Simulation summary

tetragonal As8 Ga32 N1 P23(102) slab (space group I4̄2m) / r2SCAN / surface energy 1.04 J/m2
orthorhombic La1 Ni8 Pr1 Ru2(210) slab (space group Pmmm) / r2SCAN / surface energy 1.95 J/m2
triclinic Ir6 Ru4 Sb11 Te9 (space group P1) / r²SCAN+rVV10 / bulk modulus 130 GPa
monoclinic Ge2 N4 Si1 (space group P2₁/m) / r2SCAN / electronic permittivity by r2SCAN 4.49